We ran r2SCAN on HoCoGa [#62] and found that its average atomic basin volume of holmium from Bader analysis is 16.6 Å3, its average atomic basin volume of cobalt from Bader analysis is 17.2 Å3 and its average atomic basin volume of gallium from Bader analysis is 19.3 Å3.

When Pd4Cu7Au [#164] is calculated with r2SCAN, the average atomic basin volume of palladium from Bader analysis is 15.6 Å3, the average atomic basin volume of copper from Bader analysis is 11.2 Å3 and the average atomic basin volume of gold from Bader analysis is 17.6 Å3.

We ran r2SCAN on BaIrO2 [#63] and found that its average atomic basin volume of barium from Bader analysis is 24.1 Å3, its average atomic basin volume of iridium from Bader analysis is 19.2 Å3 and its average atomic basin volume of oxygen from Bader analysis is 12.9 Å3.

When ordered Hf0.5Ti0.5Ta7 [#65] is calculated with r2SCAN, the average atomic basin volume of hafnium from Bader analysis is 15.6 Å3, the average atomic basin volume of titanium from Bader analysis is 11.5 Å3 and the average atomic basin volume of tantalum from Bader analysis is 18.9 Å3.

When ScSe2S [Cmcm] is calculated with r2SCAN+rVV10, the average atomic basin volume of scandium from Bader analysis is 10.5 Å3, the average atomic basin volume of selenium from Bader analysis is 22.9 Å3 and the average atomic basin volume of sulfur from Bader analysis is 23.9 Å3.

We ran r2SCAN on Ca3RhSi3 [#63] and found that its average atomic basin volume of calcium from Bader analysis is 14.2 Å3, its average atomic basin volume of rhodium from Bader analysis is 26.9 Å3 and its average atomic basin volume of silicon from Bader analysis is 25.8 Å3.

When LaAs [Pm-3m] is calculated with r2SCAN+rVV10, the average atomic basin volume of lanthanum from Bader analysis is 22.2 Å3 and the average atomic basin volume of arsenic from Bader analysis is 29.5 Å3.

When Sr3Cu2O4I2 [I4/mmm] is calculated with r2SCAN+U+rVV10, the average atomic basin volume of strontium from Bader analysis is 16.4 Å3, the average atomic basin volume of copper from Bader analysis is 11.5 Å3, the average atomic basin volume of oxygen from Bader analysis is 12.8 Å3 and the average atomic basin volume of iodine from Bader analysis is 44.0 Å3.

We ran r2SCAN on HfPd14Cu [#123] and found that its average atomic basin volume of hafnium from Bader analysis is 11.8 Å3, its average atomic basin volume of palladium from Bader analysis is 15.5 Å3 and its average atomic basin volume of copper from Bader analysis is 11.5 Å3.

When Rb2N2Te [#15] is calculated with r2SCAN+rVV10, the average atomic basin volume of rubidium from Bader analysis is 29.7 Å3, the average atomic basin volume of nitrogen from Bader analysis is 17.5 Å3 and the average atomic basin volume of tellurium from Bader analysis is 59.8 Å3.

We ran r2SCAN on ZrNiSi2 [#63] and found that its average atomic basin volume of zirconium from Bader analysis is 14.0 Å3, its average atomic basin volume of nickel from Bader analysis is 14.7 Å3 and its average atomic basin volume of silicon from Bader analysis is 14.7 Å3.

We ran r2SCAN+U on Mn2P5O15 [#13] and found that its average atomic basin volume of manganese from Bader analysis is 9.1 Å3, its average atomic basin volume of phosphorus from Bader analysis is 2.8 Å3 and its average atomic basin volume of oxygen from Bader analysis is 15.9 Å3.

We ran r2SCAN on Y11Al2Ge8 [#139] and found that its average atomic basin volume of yttrium from Bader analysis is 16.9 Å3, its average atomic basin volume of aluminum from Bader analysis is 24.4 Å3 and its average atomic basin volume of germanium from Bader analysis is 32.5 Å3.

We ran r2SCAN+rVV10 on Rb2Se3 [#36] and found that its average atomic basin volume of rubidium from Bader analysis is 28.6 Å3 and its average atomic basin volume of selenium from Bader analysis is 36.0 Å3.

When Mg2Pt [#140] is calculated with r2SCAN, the average atomic basin volume of magnesium from Bader analysis is 7.9 Å3 and the average atomic basin volume of platinum from Bader analysis is 40.3 Å3.

When SrFeO3 [#12] is calculated with r2SCAN+U, the average atomic basin volume of strontium from Bader analysis is 15.6 Å3, the average atomic basin volume of iron from Bader analysis is 6.6 Å3 and the average atomic basin volume of oxygen from Bader analysis is 12.2 Å3.

When Cu3PSe4 [#215] is calculated with r2SCAN, the average atomic basin volume of copper from Bader analysis is 14.8 Å3, the average atomic basin volume of phosphorus from Bader analysis is 17.1 Å3 and the average atomic basin volume of selenium from Bader analysis is 25.7 Å3.

When HAsTeO5 [#14] is calculated with r2SCAN+rVV10, the average atomic basin volume of hydrogen from Bader analysis is 1.3 Å3, the average atomic basin volume of arsenic from Bader analysis is 7.6 Å3, the average atomic basin volume of tellurium from Bader analysis is 16.3 Å3 and the average atomic basin volume of oxygen from Bader analysis is 15.2 Å3.

We ran r2SCAN on SrMg4Pd [#51] and found that its average atomic basin volume of strontium from Bader analysis is 23.4 Å3, its average atomic basin volume of magnesium from Bader analysis is 17.7 Å3 and its average atomic basin volume of palladium from Bader analysis is 55.7 Å3.

We ran r2SCAN on TiNbCuAu [P4mm] and found that its average atomic basin volume of titanium from Bader analysis is 10.7 Å3, its average atomic basin volume of niobium from Bader analysis is 18.1 Å3, its average atomic basin volume of copper from Bader analysis is 13.6 Å3 and its average atomic basin volume of gold from Bader analysis is 21.1 Å3.

We ran r2SCAN on Sc3Mn2Ga6 [#62] and found that its average atomic basin volume of scandium from Bader analysis is 11.9 Å3, its average atomic basin volume of manganese from Bader analysis is 14.4 Å3 and its average atomic basin volume of gallium from Bader analysis is 20.0 Å3.

We ran r2SCAN on Sr2Au7Bi [P-4m2] and found that its average atomic basin volume of strontium from Bader analysis is 19.3 Å3, its average atomic basin volume of gold from Bader analysis is 24.9 Å3 and its average atomic basin volume of bismuth from Bader analysis is 25.6 Å3.

When Ba2FeScO5 [#11] is calculated with r2SCAN+U, the average atomic basin volume of barium from Bader analysis is 23.6 Å3, the average atomic basin volume of iron from Bader analysis is 10.1 Å3, the average atomic basin volume of scandium from Bader analysis is 8.4 Å3 and the average atomic basin volume of oxygen from Bader analysis is 14.8 Å3.

When Bi2OSe2 [#129] is calculated with r2SCAN+rVV10, the average atomic basin volume of bismuth from Bader analysis is 21.9 Å3, the average atomic basin volume of oxygen from Bader analysis is 12.5 Å3 and the average atomic basin volume of selenium from Bader analysis is 31.5 Å3.